{"formula": "TaNbInC", "sg": "P-3m1", "xc": "WC", "density of states N(E) averaged over approximately EF ± 0.2 eV [states/eV per atom]": 0.422}
{"formula": "Au4Ni3", "sg": "Cm", "xc": "v2-sregTM", "density of states N(E) averaged over approximately EF ± 0.2 eV [states/eV per atom]": 0.901, "spin polarization near the Fermi level [%]": -57.34, "largest atomic spin magnetic moment [μB]": 0.538}
{"formula": "Ga1 In6 Sr2", "sg": "P-3m1", "case": "on the lattice of Sr2In6Sn", "xc": "HSE06", "remark": "doubtful", "density of states N(E) averaged over approximately EF ± 0.2 eV [states/eV per atom]": 0.367}
{"formula": "In2BiTe", "sg": "P4/mmm", "case": "on the lattice of In2BiSe", "xc": "HSE06", "density of states N(E) averaged over approximately EF ± 0.2 eV [states/eV per atom]": 0.282, "Fermi velocity averaged over the Fermi surface [10⁵ m/s]": 11.70}
{"formula": "Ba2IrO4", "sg": "I4/mmm", "case": "-2% biaxial strain in the (001) plane", "xc": "rev-vdW-DF2", "density of states N(E) averaged over approximately EF ± 0.2 eV [states/eV per atom]": 0.509, "energy relative to the unstrained structure [meV/atom]": 12.33, "average of the two in-plane principal stresses (tension taken as positive) [GPa]": -6.878}
{"formula": "Nb3 Ni2", "sg": "P6_3/mmc", "xc": "MS0", "density of states N(E) averaged over approximately EF ± 0.2 eV [states/eV per atom]": 1.102}
{"formula": "MnP-type NiSi", "sg": "Pnma", "xc": "LAK", "density of states N(E) averaged over approximately EF ± 0.2 eV [states/eV per atom]": 0.265}
{"formula": "TaNbO", "sg": "P4mm", "xc": "vdW-DF3-opt1", "density of states N(E) averaged over approximately EF ± 0.2 eV [states/eV per atom]": 0.596}
{"formula": "Ir2 Si2 Sr1", "sg": "I4/mmm", "case": "+3% uniaxial strain along [100]", "xc": "vdW-DF-C09", "density of states N(E) averaged over approximately EF ± 0.2 eV [states/eV per atom]": 0.277, "energy relative to the unstrained structure [meV/atom]": 10.87, "uniaxial stress σ (positive in tension) [GPa]": 6.681}
{"formula": "Pb2SiGe2", "sg": "Cm", "case": "-2% uniaxial strain along [100]", "xc": "PBEsol", "remark": "doubtful: the average over energy may be far from the value at the Fermi level itself, and can even change the other way", "density of states N(E) averaged over approximately EF ± 0.2 eV [states/eV per atom]": 0.166}
{"formula": "CdSnSSe", "sg": "Pmm2", "case": "at 2 GPa", "xc": "rVV10", "density of states N(E) averaged over approximately EF ± 0.2 eV [states/eV per atom]": 0.238}
{"formula": "D1a WNi4", "xc": "PBEsol", "density of states N(E) averaged over approximately EF ± 0.2 eV [states/eV per atom]": 0.927}
{"formula": "C2 Mo3", "sg": "P4/mbm", "xc": "mBEEF", "density of states N(E) averaged over approximately EF ± 0.2 eV [states/eV per atom]": 0.600}
{"formula": "Al3 Np1", "sg": "Pm-3m", "case": "+4.5% uniaxial strain along [110], other dimensions held", "xc": "HSE06", "remark": "not the ground state", "density of states N(E) averaged over approximately EF ± 0.2 eV [states/eV per atom]": 0.359, "spin polarization near the Fermi level [%]": -14.34, "largest atomic spin magnetic moment [μB]": 3.607, "energy relative to the unstrained structure [meV/atom]": -106.4, "uniaxial stress σ (positive in tension) [GPa]": 3.495, "experiment": "unstrained Al3 Np1 (AuCu3 type, Pm-3m): ordered moment 1.2 μB (for Np, neutron diffraction or Mössbauer)"}
{"formula": "Bi1 C4 Gd4 Sb1", "sg": "P4/mmm", "xc": "r2SCAN", "density of states N(E) averaged over approximately EF ± 0.2 eV [states/eV per atom]": 0.318, "spin polarization near the Fermi level [%]": -3.26, "largest atomic spin magnetic moment [μB]": 6.941}
{"formula": "Ta2Nb5", "sg": "I4/mmm", "case": "-2% biaxial strain in the (001) plane", "xc": "r2SCAN", "density of states N(E) averaged over approximately EF ± 0.2 eV [states/eV per atom]": 1.378, "energy relative to the unstrained structure [meV/atom]": 12.24, "average of the two in-plane principal stresses (tension taken as positive) [GPa]": -5.293}